Relaxed structures from a DFT study of these cases:
- an O vacancy with added H near the interface of Al2O3 on 4H-SiC(0001)
- an O vacancy near the interface of Al2O3 on 4H-SiC(0001)

They can include metastable forms and reference structures, such as a clean host or a free molecule. Learned potentials proposed many of the starting structures, and made any amorphous part.

A periodic cell (Al50C75H5O80Si75, charge +1), relaxed in r2SCAN:
285
Lattice="11.0974 0 0 -0.4268 11.0892 0 0.2194 0.2714 24.2736" pbc="T T T"
C 8.164 0.787 0.119
C 10.311 3.07 0.219
C 7.299 3.736 0.21
C 4.267 4.428 0.172
C 6.471 6.646 0.22
C 0.426 8.198 0.203
C 5.572 9.619 0.175
C 0.045 0.081 0.289
C 5.159 1.507 0.311
C 3.415 7.501 0.274
C 8.665 8.905 0.252
C 2.575 10.466 0.286
C 2.199 2.326 0.375
C 1.278 5.226 0.377
C 9.446 5.969 0.424
Si 6.47 0.256 0.8
Si 8.591 2.511 0.789
Si 5.593 3.26 0.838
Si 4.725 6.178 0.761
Si 6.878 8.391 0.784
Si 8.986 10.673 0.85
Si 0.443 1.83 0.881
Si 7.716 5.439 0.899
Si 1.69 7.005 0.865
Si 3.91 9.196 0.897
Si 0.859 9.887 0.882
Si 3.477 1.062 0.981
Si 2.623 4.045 1
Si 9.9 7.689 0.982
Si 10.69 4.73 1.052
C 6.454 0.287 2.722
C 8.585 2.511 2.724
C 5.588 3.258 2.748
C 4.721 6.214 2.704
C 6.892 8.428 2.709
C 3.458 1.049 2.826
C 0.477 1.794 2.778
C 2.604 4.014 2.847
C 7.717 5.46 2.787
C 1.736 6.957 2.774
C 9.867 7.697 2.838
C 3.876 9.193 2.773
C 0.899 9.915 2.775
C 9.009 10.658 2.751
C 10.702 4.73 2.883
Si 1.742 0.548 3.416
Si 9.854 1.293 3.392
Si 6.877 2.018 3.362
Si 3.899 2.779 3.434
Si 8.981 4.224 3.43
Si 6.003 4.985 3.384
Si 3.033 5.749 3.412
Si 8.146 7.193 3.401
Si 5.171 7.936 3.353
Si 2.172 8.681 3.407
Si 10.284 9.431 3.414
Si 7.302 10.152 3.371
Si 4.33 10.9 3.409
Si 0.896 3.501 3.459
Si 0.045 6.468 3.456
C 1.746 0.546 5.308
C 9.856 1.292 5.297
C 6.868 2.02 5.275
C 3.889 2.767 5.32
C 0.899 3.499 5.337
C 8.992 4.234 5.321
C 6.006 4.985 5.288
C 3.031 5.731 5.309
C 0.043 6.461 5.334
C 8.144 7.2 5.297
C 5.163 7.938 5.268
C 2.173 8.677 5.303
C 10.284 9.43 5.305
C 7.296 10.153 5.277
C 4.313 10.896 5.299
Si 6.446 0.296 5.911
Si 3.458 1.038 5.927
Si 0.467 1.773 5.937
Si 8.565 2.511 5.929
Si 5.6 3.258 5.921
Si 2.608 4.001 5.938
Si 10.706 4.731 5.943
Si 7.713 5.476 5.921
Si 4.738 6.219 5.919
Si 1.75 6.954 5.94
Si 9.853 7.7 5.922
Si 6.865 8.432 5.909
Si 3.884 9.169 5.915
Si 0.895 9.908 5.928
Si 8.997 10.657 5.917
C 6.435 0.292 7.8
C 3.457 1.037 7.817
C 0.47 1.77 7.826
C 8.559 2.512 7.824
C 5.603 3.26 7.816
C 2.607 3.995 7.829
C 10.706 4.728 7.829
C 7.722 5.483 7.811
C 4.738 6.216 7.817
C 1.747 6.941 7.827
C 9.854 7.7 7.805
C 6.862 8.433 7.804
C 3.875 9.167 7.815
C 0.896 9.899 7.818
C 8.993 10.657 7.809
Si 5.173 1.528 8.44
Si 10.271 2.995 8.44
Si 4.319 4.486 8.444
Si 9.429 5.98 8.439
Si 6.445 6.706 8.442
Si 3.451 7.441 8.447
Si 0.465 8.171 8.445
Si 8.571 8.93 8.421
Si 5.581 9.665 8.444
Si 2.598 10.406 8.449
Si 10.711 11.127 8.435
Si 8.119 0.784 8.456
Si 2.183 2.268 8.451
Si 7.302 3.771 8.458
Si 1.319 5.215 8.459
C 5.166 1.544 10.318
C 10.259 2.982 10.326
C 4.32 4.481 10.348
C 9.442 5.995 10.316
C 3.433 7.426 10.347
C 0.469 8.155 10.345
C 8.564 8.934 10.316
C 5.561 9.64 10.349
C 10.714 11.11 10.326
C 8.096 0.779 10.359
C 2.187 2.27 10.371
C 7.311 3.799 10.385
C 1.315 5.193 10.371
C 6.449 6.707 10.355
C 2.597 10.413 10.363
Si 0.461 1.757 10.908
Si 8.543 2.5 10.909
Si 5.614 3.256 10.929
Si 10.676 4.72 10.943
Si 4.736 6.212 10.949
Si 6.856 8.433 10.872
Si 3.855 9.141 10.94
Si 8.982 10.667 10.905
Si 3.483 1.058 10.953
Si 2.614 3.994 10.957
Si 7.772 5.544 11.025
Si 1.733 6.906 10.968
Si 9.852 7.71 10.951
Si 0.892 9.874 10.951
Si 6.359 0.271 11.13
H 0.476 1.705 12.385
H 4.717 6.203 12.444
O 10.554 4.69 12.53
O 3.653 1.134 12.644
O 8.45 2.471 12.582
O 5.62 3.185 12.611
O 2.775 4.008 12.643
O 1.811 6.856 12.636
O 9.736 7.89 12.614
O 6.908 8.362 12.609
O 3.744 9.197 12.6
O 0.861 9.669 12.6
O 9.034 10.715 12.551
O 7.933 5.79 12.653
H 6.857 9.248 13.009
Al 4.168 10.779 13.439
Al 4.008 2.902 13.579
Al 8.214 7.357 13.597
Al 9.563 1.065 13.732
Al 9.412 4.103 13.708
Al 1.97 8.459 13.683
Al 10.176 9.448 13.685
Al 6.928 2.471 13.793
Al 2.553 5.428 13.934
O 10.344 2.624 14.164
O 10.487 11.137 14.388
O 7.914 1.029 14.541
O 5.167 1.957 14.634
O 7.778 3.821 14.608
O 8.658 8.919 14.584
O 2.701 10.146 14.568
O 3.945 4.403 14.74
O 2.871 7.092 14.728
O 0.443 8.742 14.78
O 2.069 1.714 14.857
Al 1.102 11.093 14.866
O 1.267 4.572 14.968
O 9.777 5.289 15.045
O 5.188 10.402 15.021
Al 0.733 2.824 15.076
O 7.622 6.833 15.243
Al 7.946 5.164 15.77
Al 6.657 11.199 15.756
Al 0.147 5.521 15.997
Al 3.847 9.614 16.026
Al 8.137 8.411 16.229
Al 4.731 1.443 16.257
Al 4.454 4.436 16.43
Al 2.846 7.184 16.49
O 10.983 2.408 16.639
O 0.988 6.912 16.649
Al 0.375 8.636 16.619
O 0.601 10.71 16.599
O 6.256 4.399 16.754
O 4.547 8.014 16.804
O 2.327 8.91 16.818
O 6.402 1.402 16.872
O 7.351 10.037 16.874
O 3.509 11.131 16.959
O 9.697 8.486 17.136
O 4.058 2.82 17.154
O 8.913 5.091 17.323
O 3.264 5.562 17.274
Al 0.256 0.969 17.582
O 0.359 4.72 17.642
Al 6.859 2.956 17.71
O 7.29 7.459 17.705
Al 10.057 3.584 17.762
Al 1.955 10.471 17.819
O 8.545 2.642 18.079
Al 5.625 7.79 18.208
O 1.887 1.119 18.351
Al 1.886 5.197 18.427
Al 8.648 6.504 18.369
O 9.672 11.227 18.536
Al 3.292 2.155 18.609
O 0.585 9.081 18.591
Al 7.117 10.326 18.673
O 5.542 9.494 18.877
Al 9.904 9.109 18.984
O 10.656 2.606 19.22
O 2.381 3.585 19.22
O 2.706 10.012 19.317
Al 9.156 1.464 19.397
O 6.16 3.473 19.356
O 9.828 7.264 19.421
O 7.376 0.828 19.527
O 4.614 1.197 19.462
O 5.355 6.473 19.513
O 8.18 9.311 19.597
O 1.693 6.463 19.685
Al 4.311 10.475 19.678
O 8.132 5.525 19.76
Al 1.783 8.443 19.822
Al 6.472 5.133 19.948
Al 1.014 2.859 20.129
Al 5.913 2.063 20.462
O 3.384 8.155 20.598
Al 9.434 6.302 20.926
O 10.2 9.718 20.926
O 1.522 1.375 21.029
Al 4.417 6.909 21.068
O 9.619 1.175 21.195
O 0.663 4.204 21.183
Al 1.502 5.831 21.435
Al 8.514 9.196 21.4
O 4.51 10.345 21.438
Al 11.156 0.271 21.485
O 1.362 9.113 21.507
O 4.414 2.564 21.594
O 3.416 5.481 21.598
O 11.022 6.86 21.736
O 8.277 7.408 21.706
O 7.203 2.347 21.785
O 6.442 5.156 21.78
O 5.726 7.893 21.853
O 9.243 4.703 22.013
Al 3.021 9.341 22.045
O 7.267 10.374 21.955
Al 2.979 1.444 22.131
Al 8.262 0.952 22.381
Al 7.653 3.965 22.52
Al -0.002 8.533 22.531
Al 5.755 9.612 22.484
Al 3.929 4.073 22.615
Al 6.881 6.796 22.568
Al 10.835 4.212 22.738
O 2.75 10.963 23.035
O 0.39 0.361 23.137
O 3.504 8.033 23.116
O 9.368 9.161 23.107
O 2.595 2.823 23.172
O 1.223 5.26 23.22
H 5.353 1.769 23.49
H 9.716 6.288 23.61

A periodic cell (Al50C75H5O80Si75, charge +3), relaxed in r2SCAN:
285
Lattice="11.0974 0 0 -0.4268 11.0892 0 0.2194 0.2714 24.2736" pbc="T T T"
C 8.174 0.778 0.121
C 10.318 3.06 0.225
C 7.308 3.724 0.212
C 4.277 4.416 0.169
C 6.48 6.635 0.221
C 0.438 8.183 0.213
C 8.678 8.894 0.25
C 5.582 9.608 0.174
C 0.054 0.071 0.289
C 5.17 1.496 0.308
C 3.424 7.487 0.269
C 2.583 10.454 0.287
C 2.208 2.316 0.375
C 1.287 5.212 0.374
C 9.458 5.956 0.424
Si 6.481 0.245 0.794
Si 8.601 2.501 0.786
Si 5.603 3.25 0.833
Si 4.737 6.166 0.755
Si 6.89 8.38 0.776
Si 8.998 10.663 0.845
Si 0.455 1.821 0.877
Si 7.727 5.428 0.892
Si 1.704 6.99 0.863
Si 3.922 9.183 0.89
Si 0.871 9.877 0.879
Si 3.489 1.052 0.976
Si 2.636 4.034 0.996
Si 9.912 7.676 0.982
Si 10.704 4.719 1.053
C 6.475 0.278 2.721
C 8.605 2.503 2.724
C 5.607 3.25 2.748
C 4.741 6.204 2.702
C 6.914 8.418 2.706
C 9.031 10.648 2.749
C 3.48 1.039 2.825
C 0.499 1.785 2.776
C 2.626 4.006 2.847
C 7.737 5.451 2.783
C 1.759 6.946 2.774
C 9.89 7.685 2.837
C 3.897 9.181 2.771
C 0.922 9.905 2.772
C 10.726 4.722 2.884
Si 6.899 2.011 3.349
Si 5.194 7.924 3.341
Si 1.763 0.538 3.405
Si 9.878 1.285 3.377
Si 3.92 2.77 3.425
Si 9.005 4.218 3.418
Si 6.025 4.978 3.376
Si 3.056 5.739 3.409
Si 8.171 7.182 3.388
Si 2.194 8.669 3.397
Si 10.31 9.419 3.401
Si 7.325 10.143 3.357
Si 4.352 10.889 3.396
Si 0.921 3.492 3.453
Si 0.072 6.459 3.451
C 1.776 0.535 5.304
C 9.889 1.285 5.286
C 6.9 2.018 5.273
C 3.919 2.758 5.319
C 0.933 3.492 5.338
C 9.028 4.235 5.31
C 6.037 4.981 5.29
C 3.063 5.724 5.314
C 0.082 6.456 5.335
C 8.182 7.188 5.286
C 5.195 7.925 5.265
C 2.205 8.667 5.299
C 10.322 9.416 5.294
C 7.329 10.144 5.272
C 4.345 10.887 5.298
Si 6.481 0.292 5.875
Si 3.484 1.028 5.906
Si 0.5 1.766 5.922
Si 8.606 2.517 5.894
Si 5.628 3.259 5.904
Si 2.642 3.995 5.935
Si 10.744 4.729 5.931
Si 7.75 5.469 5.908
Si 4.767 6.209 5.922
Si 1.788 6.948 5.941
Si 9.89 7.69 5.91
Si 6.905 8.413 5.878
Si 3.914 9.153 5.891
Si 0.93 9.897 5.916
Si 9.043 10.643 5.883
C 6.484 0.292 7.809
C 3.485 1.025 7.813
C 0.51 1.761 7.817
C 8.613 2.529 7.794
C 5.638 3.266 7.814
C 2.651 3.99 7.836
C 10.755 4.734 7.824
C 7.766 5.474 7.803
C 4.773 6.206 7.84
C 1.795 6.943 7.845
C 9.897 7.693 7.798
C 6.915 8.405 7.774
C 3.915 9.153 7.805
C 0.941 9.886 7.819
C 9.057 10.636 7.778
Si 8.234 0.796 8.336
Si 5.635 9.611 8.343
Si 5.181 1.555 8.371
Si 2.212 2.27 8.439
Si 10.331 3.006 8.416
Si 7.341 3.772 8.444
Si 9.472 5.977 8.434
Si 6.49 6.685 8.441
Si 8.615 8.913 8.408
Si 2.637 10.386 8.435
Si -0.331 11.118 8.428
Si 4.354 4.48 8.474
Si 1.368 5.216 8.458
Si 3.496 7.435 8.468
Si 0.499 8.162 8.451
C 8.22 0.798 10.247
C 5.2 1.536 10.307
C 10.324 2.998 10.305
C 9.488 5.998 10.317
C 6.498 6.691 10.34
C 8.6 8.929 10.3
C 5.654 9.633 10.261
C -0.328 11.099 10.332
Si 6.503 0.291 10.383
C 2.227 2.263 10.356
C 7.35 3.79 10.375
C 4.366 4.455 10.412
C 1.381 5.204 10.367
C 3.505 7.462 10.423
C 0.499 8.148 10.36
C 2.643 10.391 10.378
Si 8.615 2.527 10.838
Si 3.492 1.033 10.921
Si 0.501 1.754 10.9
Si 10.741 4.741 10.933
Si 6.918 8.406 10.937
Si 3.966 9.212 10.891
Si 9.04 10.637 10.88
Si 5.676 3.235 11.009
Si 2.641 3.98 10.984
Si 7.824 5.538 11.02
Si 4.806 6.2 10.987
Si 1.77 6.918 10.984
Si 9.871 7.716 10.976
Si 0.929 9.845 10.981
H 0.487 1.725 12.382
O 8.504 2.389 12.485
O 10.659 4.737 12.524
H 4.795 6.19 12.484
O 9.013 10.749 12.517
O 3.575 1.081 12.585
O 9.666 7.948 12.631
O 6.782 8.35 12.565
O 4.309 9.538 12.598
O 0.913 9.625 12.628
O 5.738 2.996 12.656
O 2.663 3.954 12.681
O 8.025 5.738 12.663
O 1.773 6.855 12.657
H 5.179 9.084 12.825
Al 8.016 7.478 13.567
Al 9.516 1.141 13.658
Al 7.133 2.603 13.669
Al 9.428 4.362 13.691
Al 9.991 9.491 13.726
Al 3.444 2.66 13.825
Al 1.666 8.326 13.816
Al 3.932 11.007 13.79
Al 2.466 5.371 13.985
O 10.218 2.733 14.147
O 7.791 1.057 14.432
O 10.401 11.192 14.372
O 7.814 3.912 14.582
O 8.52 8.994 14.61
O 2.578 10.098 14.575
O 4.61 1.556 14.673
O 1.939 1.792 14.673
O 3.783 4.259 14.812
O 2.732 7.051 14.777
O 0.251 8.755 14.84
Al 0.989 11.092 14.871
O 1.157 4.582 15.012
Al 0.577 2.868 15.074
O 9.743 5.466 15.051
O 5.136 10.329 15.079
O 7.499 6.879 15.218
Al 6.62 11.19 15.711
Al 7.882 5.238 15.774
Al 0.065 5.549 16.074
Al 3.828 9.543 16.121
Al 8.046 8.427 16.245
Al 4.677 1.384 16.4
Al 4.379 4.405 16.474
O 10.924 2.406 16.629
Al 2.761 7.158 16.553
O 0.56 10.774 16.601
O 6.197 4.397 16.722
O 0.912 6.924 16.709
Al 0.279 8.631 16.691
O 6.387 1.46 16.781
O 4.47 7.951 16.85
O 2.255 8.899 16.819
O 7.294 10.066 16.881
O 3.482 11.054 17.037
O 4.017 2.794 17.222
O 9.609 8.476 17.159
O 8.874 5.106 17.306
O 3.189 5.531 17.3
Al 0.208 1.017 17.657
Al 6.831 2.982 17.706
O 0.303 4.713 17.691
O 7.231 7.448 17.705
Al 10.007 3.582 17.785
Al 1.888 10.463 17.849
O 8.508 2.651 18.111
Al 5.575 7.756 18.249
O 1.864 1.121 18.368
Al 8.619 6.531 18.375
Al 1.836 5.175 18.479
O 9.616 11.198 18.534
O 0.53 9.098 18.583
Al 3.255 2.154 18.696
Al 7.06 10.31 18.683
O 5.483 9.477 18.866
Al 9.844 9.142 19.014
O 10.665 2.526 19.174
O 6.129 3.469 19.349
O 2.339 3.581 19.266
O 2.639 10.005 19.349
Al 9.109 1.434 19.409
O 9.803 7.275 19.433
O 7.328 0.82 19.516
O 4.593 1.173 19.466
O 5.317 6.454 19.538
O 8.114 9.292 19.608
O 1.65 6.464 19.701
Al 4.258 10.448 19.69
O 8.108 5.525 19.751
Al 1.732 8.433 19.844
Al 6.449 5.124 19.965
Al 0.97 2.842 20.161
Al 5.902 2.045 20.46
O 3.351 8.147 20.598
Al 9.415 6.297 20.93
O 10.161 9.732 20.892
O 1.508 1.364 21.036
Al 4.383 6.909 21.102
O 9.603 1.179 21.193
O 0.609 4.201 21.181
Al 8.494 9.187 21.409
O 4.49 10.328 21.442
Al 11.138 0.257 21.491
Al 1.48 5.818 21.452
O 1.325 9.107 21.524
O 4.4 2.551 21.582
O 3.389 5.468 21.603
O 11.003 6.846 21.748
O 8.263 7.402 21.714
O 7.191 2.337 21.781
O 6.424 5.143 21.789
O 5.713 7.887 21.856
O 9.218 4.699 22.014
O 7.259 10.373 21.961
Al 2.967 1.432 22.138
Al 2.995 9.331 22.052
Al 8.253 0.949 22.389
Al 7.638 3.954 22.522
Al 5.745 9.607 22.483
Al 3.928 4.062 22.611
Al 6.868 6.786 22.569
Al -0.006 8.497 22.563
Al 10.806 4.214 22.748
O 2.741 10.951 23.038
O 0.387 0.362 23.138
O 3.495 8.01 23.107
O 9.379 9.151 23.102
O 2.597 2.817 23.173
O 1.212 5.246 23.222
H 5.363 1.76 23.487
H 9.727 6.279 23.61

A periodic cell (Al50C75H5O80Si75, charge +3), relaxed in r2SCAN:
285
Lattice="11.0974 0 0 -0.4268 11.0892 0 0.2194 0.2714 24.2736" pbc="T T T"
C 8.176 0.779 0.121
C 10.322 3.058 0.222
C 7.312 3.725 0.21
C 4.28 4.417 0.168
C 6.483 6.636 0.221
C 0.441 8.183 0.213
C 8.681 8.894 0.25
C 5.586 9.609 0.173
C 0.057 0.071 0.29
C 5.174 1.496 0.308
C 3.428 7.488 0.264
C 2.587 10.454 0.284
C 2.211 2.315 0.375
C 1.291 5.21 0.369
C 9.46 5.957 0.422
Si 6.484 0.245 0.793
Si 8.605 2.502 0.784
Si 5.607 3.25 0.832
Si 4.74 6.167 0.754
Si 6.893 8.38 0.775
Si 9.001 10.663 0.844
Si 0.458 1.821 0.877
Si 7.73 5.428 0.892
Si 1.707 6.989 0.859
Si 3.925 9.184 0.888
Si 0.874 9.877 0.877
Si 3.493 1.052 0.974
Si 2.639 4.034 0.995
Si 10.707 4.719 1.047
Si 9.915 7.675 0.982
C 6.477 0.279 2.72
C 8.608 2.504 2.722
C 5.611 3.251 2.746
C 4.744 6.206 2.701
C 6.916 8.42 2.705
C 9.033 10.648 2.747
C 3.483 1.04 2.823
C 0.502 1.786 2.775
C 2.628 4.007 2.845
C 7.74 5.453 2.783
C 1.762 6.946 2.77
C 9.892 7.685 2.836
C 3.9 9.182 2.769
C 0.925 9.906 2.771
C 10.729 4.723 2.879
Si 6.901 2.012 3.348
Si 5.197 7.926 3.341
Si 1.767 0.539 3.404
Si 9.881 1.285 3.374
Si 3.923 2.771 3.422
Si 0.923 3.494 3.449
Si 9.008 4.22 3.415
Si 6.027 4.979 3.375
Si 3.059 5.742 3.406
Si 0.075 6.46 3.449
Si 8.172 7.185 3.388
Si 2.198 8.671 3.395
Si 10.312 9.42 3.398
Si 7.327 10.144 3.357
Si 4.354 10.89 3.395
C 1.78 0.538 5.303
C 9.892 1.285 5.281
C 6.901 2.018 5.274
C 3.921 2.761 5.315
C 0.934 3.495 5.333
C 9.03 4.236 5.307
C 6.039 4.983 5.29
C 3.066 5.727 5.31
C 0.084 6.458 5.332
C 8.183 7.194 5.287
C 5.197 7.929 5.265
C 2.209 8.67 5.297
C 10.324 9.418 5.289
C 7.33 10.146 5.274
C 4.346 10.888 5.298
Si 6.48 0.291 5.879
Si 3.489 1.032 5.905
Si 0.502 1.768 5.916
Si 8.61 2.516 5.888
Si 5.63 3.26 5.898
Si 2.643 3.999 5.926
Si 10.746 4.731 5.928
Si 7.753 5.474 5.902
Si 4.769 6.215 5.92
Si 1.791 6.952 5.939
Si 9.893 7.693 5.907
Si 6.904 8.417 5.886
Si 3.916 9.155 5.896
Si 0.931 9.899 5.912
Si 9.045 10.643 5.879
C 6.481 0.29 7.817
C 3.491 1.032 7.814
C 0.51 1.765 7.811
C 8.617 2.525 7.787
C 5.639 3.268 7.817
C 2.65 3.995 7.826
C 10.757 4.735 7.821
C 7.771 5.48 7.797
C 4.775 6.215 7.837
C 1.799 6.948 7.841
C 9.9 7.696 7.795
C 6.911 8.411 7.786
C 3.915 9.159 7.808
C 0.941 9.89 7.807
C 9.057 10.637 7.772
Si 8.231 0.791 8.333
Si 5.187 1.552 8.372
Si 2.212 2.274 8.429
Si 10.332 3.007 8.414
Si 7.354 3.776 8.417
Si 4.348 4.494 8.449
Si 9.478 5.982 8.428
Si 6.493 6.689 8.445
Si 0.504 8.167 8.447
Si 8.617 8.914 8.409
Si 5.626 9.61 8.378
Si 2.634 10.39 8.437
Si -0.33 11.12 8.418
Si 1.37 5.223 8.452
Si 3.497 7.447 8.48
C 8.219 0.789 10.238
C 2.221 2.272 10.341
C 10.317 2.998 10.31
C 7.364 3.792 10.348
C 9.498 5.999 10.312
C 6.506 6.686 10.346
C 8.608 8.925 10.296
C 5.64 9.63 10.311
C 2.633 10.405 10.344
C 10.766 11.103 10.319
Si 6.508 0.273 10.42
C 5.211 1.544 10.356
C 4.355 4.474 10.393
C 1.383 5.21 10.361
C 3.506 7.474 10.425
C 0.509 8.154 10.355
Si 8.608 2.509 10.826
Si 3.468 1.032 10.923
Si 0.498 1.753 10.89
Si 5.677 3.279 10.871
Si 10.75 4.744 10.929
Si 9.046 10.629 10.869
Si 2.629 3.979 10.974
Si 7.843 5.537 11.011
Si 4.805 6.227 10.976
Si 1.782 6.925 10.983
Si 9.885 7.72 10.97
Si 6.926 8.405 10.972
Si 3.939 9.232 11.004
Si 0.935 9.859 10.969
H 0.494 1.719 12.373
O 8.43 2.339 12.47
O 10.691 4.737 12.522
H 4.809 6.146 12.479
O 9.034 10.738 12.507
O 3.524 1.121 12.586
O 9.719 7.918 12.632
O 6.905 8.281 12.568
O 4.008 9.535 12.606
O 0.889 9.647 12.623
O 5.79 3.224 12.68
O 2.657 3.944 12.673
O 8.076 5.648 12.668
O 1.793 6.859 12.659
H 5.476 4.054 13.094
Al 9.535 1.106 13.647
Al 8.084 7.477 13.585
Al 9.411 4.412 13.655
Al 10.055 9.474 13.706
Al 3.912 10.922 13.723
Al 7.204 2.55 13.752
Al 3.317 2.598 13.849
Al 1.764 8.387 13.794
Al 2.453 5.397 13.963
O 10.179 2.736 14.105
O 10.402 11.188 14.382
O 7.823 1.018 14.457
O 4.631 1.579 14.607
O 7.796 3.912 14.605
O 8.598 8.971 14.624
O 2.563 10.127 14.637
O 1.894 1.782 14.709
O 3.814 4.258 14.764
O 2.754 7.057 14.777
O 0.317 8.787 14.84
Al 0.971 11.055 14.911
O 1.165 4.568 15.001
Al 0.523 2.869 15.065
O 9.75 5.454 15.053
O 5.116 10.367 15.114
O 7.527 6.87 15.22
Al 6.62 11.162 15.728
Al 7.889 5.239 15.801
Al 0.08 5.544 16.07
Al 3.821 9.56 16.137
Al 8.073 8.42 16.245
Al 4.689 1.362 16.34
Al 4.384 4.397 16.451
Al 2.777 7.162 16.549
O 10.881 2.402 16.617
O 0.539 10.769 16.634
O 6.202 4.397 16.721
O 0.925 6.919 16.702
Al 0.297 8.627 16.694
O 6.394 1.462 16.762
O 4.475 7.958 16.855
O 2.261 8.898 16.851
O 7.314 10.05 16.886
O 3.468 11.077 17.052
O 4.025 2.778 17.175
O 9.627 8.455 17.172
O 8.891 5.113 17.315
O 3.199 5.522 17.28
Al 0.191 1.028 17.669
Al 6.822 2.974 17.712
O 0.318 4.701 17.681
O 7.239 7.442 17.703
Al 10.003 3.589 17.79
Al 1.88 10.47 17.87
O 8.501 2.664 18.127
Al 5.583 7.76 18.247
O 1.853 1.136 18.372
Al 8.632 6.54 18.383
Al 1.851 5.17 18.47
O 9.601 11.198 18.541
O 0.536 9.096 18.598
Al 3.27 2.147 18.658
Al 7.076 10.303 18.69
O 5.491 9.482 18.863
Al 9.855 9.135 19.026
O 10.676 2.518 19.162
O 2.362 3.577 19.248
Al 9.104 1.437 19.416
O 6.123 3.472 19.35
O 9.816 7.272 19.446
O 2.638 10.023 19.369
O 7.331 0.816 19.514
O 4.599 1.182 19.462
O 5.324 6.456 19.536
O 8.121 9.277 19.615
O 1.663 6.458 19.695
Al 4.266 10.456 19.687
O 8.114 5.527 19.752
Al 1.742 8.431 19.845
Al 6.455 5.127 19.964
Al 0.992 2.832 20.141
Al 5.894 2.053 20.467
O 3.363 8.151 20.589
Al 9.423 6.29 20.937
O 10.166 9.735 20.895
O 1.51 1.36 21.036
Al 4.39 6.91 21.1
O 9.605 1.186 21.195
O 0.625 4.188 21.17
Al 1.488 5.811 21.445
Al 8.502 9.182 21.416
O 4.5 10.333 21.44
Al 11.139 0.262 21.493
O 1.332 9.093 21.526
O 4.404 2.551 21.587
O 3.397 5.468 21.601
O 8.273 7.397 21.723
O 7.193 2.337 21.779
O 6.432 5.142 21.789
O 11.012 6.838 21.751
O 5.723 7.887 21.854
O 9.23 4.69 22.01
Al 3.003 9.333 22.046
O 7.267 10.372 21.962
Al 2.969 1.431 22.136
Al 8.254 0.95 22.389
Al 7.645 3.953 22.52
Al 5.751 9.607 22.482
Al 3.93 4.062 22.612
Al 6.873 6.785 22.571
Al 0.002 8.49 22.565
Al 10.82 4.199 22.739
O 2.744 10.951 23.035
O 0.39 0.366 23.139
O 3.504 8.012 23.103
O 9.387 9.15 23.103
O 2.599 2.815 23.173
O 1.221 5.236 23.216
H 5.367 1.76 23.487
H 9.729 6.277 23.608
